TiSnO4 in I-4m2, No. 119 / HSE06 hybrid DFT / calculated density: 5.088 g/cm³ / average nearest-neighbor distance ⟨d_NN⟩: 1.980 angstrom / lattice constant a: 3.840 angstrom / lattice constant c: 10.21 angstrom / average Sn-site bond length (6 nearest neighbors): 2.040 angstrom